Simulation summary

When WSeTe (space group P63mc) (+1% uniaxial strain along [11-20]) is calculated with LDA, the calculated band gap is 0.65 eV. We ran rev-vdW-DF2 on PbCdSe₂ (space group #8) and found that its calculated band gap is 0.00 eV.